Simulation summary

Q: What does HSE06 give for the H–C complex (H_i–C_i) in Si (charge 0, spin 1/2, about C1 symmetry, nucleus: Si with 1 C at 1.91 Å and 3 Si at 2.32 to 2.44 Å, 2.77 Å from the atom with the most spin) (remark: the isotropic part lacks core polarization)?
A: The ²⁹Si isotropic hyperfine coupling constant is -41.2 MHz and the b(²⁹Si) (A∥ = a + 2b) is -0.98 MHz.